According to r2SCAN, TiW2O6 in P21/c has a shear modulus of 127 GPa and a Young modulus of 330 GPa.

At the r2SCAN+rVV10 level, cuprous phosphate (Cu3PO4) in P-3m1 shows a calculated electronic band gap of 0.7 eV.

At the r2SCAN level, B2AsP in I-42d shows a shear modulus of 155 GPa and a Young modulus of 349 GPa.

At the HSE06 level, B4As3P in P-43m shows a net spin moment of 0.0 μB per atom.

At the r2SCAN+rVV10, at 300 K with vibrations level, CsCuTeS7 in P21 shows a r2SCAN volume at 300 K including vibrational effects of 29.36 Å3/atom.

According to HSE06, trizinc diborate (Zn3(BO3)2) in Pnnm has an E_form of -2.0 eV atom⁻¹.

At the HSE06 level, half-Heusler HfPdSn in F-43m shows a calculated electronic band gap of 0.6 eV.

According to PBEsol, ordered Na2Ba0.75Sr0.25MgP2O8 in P-3 has a net spin moment of 0.0 μB per atom.